First-principles data

We ran r2SCAN+rVV10 with HSE06 band edges on Fm-3m gold(111) on P6$_{3}$/m Sr$_{3}$GaN$_{3}$(0001) (remark: this method failed a lab check: a barrier's change between two metals on one substrate) and found that its n-type SBH is 0.0222 eV and its p-type SBH is 1.40 eV.
When the GaSb$_{0.6875}$P$_{0.3125}$–Si$_{0.09375}$Ge$_{0.78125}$Sn$_{0.125}$ heterointerface, coherently strained to (110)-oriented In$_{0.35}$Ga$_{0.65}$As is calculated with HSE06+SOC, the valence band step from the second layer to the first layer is -0.0941 eV, the calculated E$_{g}$(first layer) is 0.865 eV and the calculated E$_{g}$(second layer) is 0.361 eV.
When F-43m indium arsenide (110)/F-43m beryllium selenide (110) is calculated with r2SCAN+rVV10, the work of separation is 0.199 J/m², the closest atomic contact across the interface is 2.29 Å and the interface dipole potential is -0.0918 eV.
When monolayer MoTe2 on TaSe2 is calculated with r2SCAN+rVV10, the unrelaxed work of adhesion is 0.342 J/m², the interface distance d is 3.46 Å, the WF of the contact is 5.62 eV and the vacuum level shift on adding the 2D layer is -0.558 eV.
We ran r2SCAN+rVV10 on Fm-3m iridium(100)/C2/m gallium oxide (100) and found that its closest atomic contact across the interface is 2.29 Å and its interface dipole potential is 1.00 eV.
We ran r2SCAN on the (311) face of Lu$_{2}$Mo$_{4}$Ga$_{3}$C$_{3}$ i-MAX phase and found that its surface energy σ is 2.02 J/m².
When Fm-3m RbCl(100) on Aea2 Si2CN4(100), fit 2 is calculated with r2SCAN+rVV10, the work of separation is 0.552 J/m², the closest atomic contact across the interface is 2.20 Å and the interface dipole potential is -1.95 eV.
We ran r2SCAN+rVV10 with HSE06 band edges on P3121 AlAsO4(0001) on P3121 AlPO4(0001) and found that its valence band step from the substrate to the film is -0.337 eV and its conduction band step from the substrate to the film is -1.95 eV.
When the β-Ga$_{1.5}$Al$_{0.5}$O$_{3}$–β-Al$_{1.5}$In$_{0.25}$Ga$_{0.25}$O$_{3}$ heterointerface, coherently strained to (−201)-oriented β-Al$_{1.25}$In$_{0.5}$Ga$_{0.25}$O$_{3}$ is calculated with a dielectric-dependent hybrid+SOC, the conduction band step from the first layer to the second layer is 0.683 eV, the calculated E$_{g}$(first layer) is 5.28 eV and the calculated E$_{g}$(second layer) is 6.17 eV.
We ran r2SCAN+rVV10 on P-3m1 PtS2(0001) on Fm-3m HfO2(111), fit 2 and found that its work of separation is 0.331 J/m², its closest atomic contact across the interface is 2.97 Å and its interface dipole potential is 0.106 eV.
We ran r2SCAN+rVV10 on R-3m Y2C(0001) on P-3m1 PtSe2(0001), fit 2 and found that its work of separation is 2.20 J/m², its closest atomic contact across the interface is 2.71 Å and its contact potential difference is -0.903 eV.
When ZrOsB (I4$_{1}$md, tetragonal) is calculated with r2SCAN, the net magnetic moment μ is 0.00 μ_B/atom.
We ran r2SCAN+rVV10 on Fm-3m silver(100)/P4$_{2}$/mnm magnesium antimonate (100) (remark: this method failed a lab check: work of separation) and found that its work of separation is 1.14 J/m².
We ran r2SCAN+rVV10 on Fm-3m sodium chloride (110)/R-3m barium orthovanadate (01-12), fit 2 and found that its work of separation is 0.901 J/m², its closest atomic contact across the interface is 2.27 Å and its interface dipole potential is 0.944 eV.
We ran r2SCAN+rVV10 on Fm-3m calcium sulfide (100)/Pnnm iron diphosphide (010), fit 2 and found that its work of separation is 0.507 J/m², its closest atomic contact across the interface is 2.19 Å and its interface dipole potential is -1.60 eV.
When the CaMg–hafnium oxide interface is calculated with r2SCAN (remark: a learned potential made the glass), the electrode work function (WF) after interface cleavage is 2.84 eV.
We ran r2SCAN+rVV10 on WTe$_{3}$O$_{12}$ (R-3, rhombohedral) and found that its net magnetic moment μ is 0.00 μ_B/atom.
When Pnma SrHfO3(001) on Imma MgB7(010) is calculated with r2SCAN+rVV10 with HSE06 band edges, the valence band step from the substrate to the film is -3.75 eV and the conduction band step from the substrate to the film is -0.159 eV.
When Fm-3m calcium fluoride (110)/P-4m2 Ga$_{2}$AsP(112) [zincblende (110)], fit 2 is calculated with r2SCAN+rVV10, the work of separation is 0.771 J/m², the closest atomic contact across the interface is 2.02 Å and the interface dipole potential is -2.21 eV.
When a Fm-3m sodium telluride (111)/Fm-3m barium sulfide (100) heterostructure is calculated with r2SCAN+rVV10 with HSE06 band edges, the valence band step from the substrate to the film is 0.654 eV and the conduction band step from the substrate to the film is 0.309 eV.
When Pm-3m TaIr3(100) on Fm-3m Co2MnGa(100), fit 2 is calculated with r2SCAN+rVV10, the work of separation is 6.68 J/m², the closest atomic contact across the interface is 2.58 Å and the contact potential difference is 0.604 eV.
We ran r2SCAN on Al$_{5}$TiO$_{9}$ (P-1, triclinic) and found that its modulus of rigidity is 149 GPa and its Young's modulus E is 374 GPa.
When the gallium nitride–In$_{0.125}$Al$_{0.6875}$Ga$_{0.1875}$N heterointerface, coherently strained to (0001)-oriented GaN is calculated with HSE06+SOC, the conduction band step from the first layer to the second layer is 0.334 eV and the calculated E$_{g}$(first layer) is 3.22 eV.
We ran r2SCAN on Ta$_{3}$Mo$_{2}$B$_{2}$ (Cmmm, orthorhombic) and found that its ρ$_{calc}$ is 13.32 g/cm3, its E$_{compound}$ − E$_{competing}$ phases is 34 meV atom⁻¹, its E$_{coh}$ per atom is 7.36 eV/atom and its density of states at the Fermi level is 0.36 per eV per atom.
When ML zirconium nitride chloride in contact with hafnium nitride (100) is calculated with r2SCAN+rVV10 with HSE06 band edges (remark: this method failed a lab check: a barrier's change between two contacts, against spectra), the n-type SBH is -0.229 eV and the p-type SBH is 3.11 eV.
We ran r2SCAN+rVV10 with HSE06 band edges on a Fm-3m strontium sulfide (100)/F-43m cadmium sulfide (100) heterostructure, fit 2 and found that its valence band step from the substrate to the film is -0.0754 eV and its conduction band step from the substrate to the film is 1.23 eV.
We ran r2SCAN on silicon(110) covered by gadolinium and found that its interfacial energy per unit area (γ$_{int}$) is -2.38 J/m².
When Pnma YF3(101) on R-3m Ba2NF(0001) is calculated with r2SCAN+rVV10, the work of separation is 1.09 J/m², the closest atomic contact across the interface is 2.13 Å and the interface dipole potential is 0.440 eV.
We ran r2SCAN+rVV10 with HSE06 band edges on a P6$_{3}$mc beryllium oxide (11-20)/I4/mmm Sr$_{4}$As$_{2}$O(101) heterostructure, fit 2 and found that its valence band step from the substrate to the film is -4.98 eV and its conduction band step from the substrate to the film is 2.87 eV.
When Ti$_{4}$Tc$_{2}$O (Fd-3m, cubic) is calculated with r2SCAN, the formation enthalpy is -1.05 eV/atom.
When Fm-3m Pt(100) on Pm-3m PbTiO3(100) is calculated with r2SCAN+rVV10 (remark: this method failed a lab check: work of separation), the work of separation is 1.95 J/m².
When a R-3m RbLuO$_{2}$(0001)/R-3m potassium lutetium sulfide (10-14) heterostructure, fit 4 is calculated with r2SCAN+rVV10 with HSE06 band edges, the valence band step from the substrate to the film is 2.34 eV and the conduction band step from the substrate to the film is 4.22 eV.